{"formula": "wurtzite AlN", "sg": "P63mc", "case": "Zr on Al's site next to interstitial H, charge -1, spin 1/2, about Cs symmetry, nucleus: Al with 4 N at 1.85 to 1.91 Å, 3.06 Å from the atom with the most spin", "xc": "r2SCAN on HSE06 geometries", "remark": "the isotropic part lacks core polarization", "²⁷Al Fermi contact coupling A_iso [MHz]": 29.5, "b(²⁷Al) = (A∥ − A_iso)/2 [MHz]": 0.52}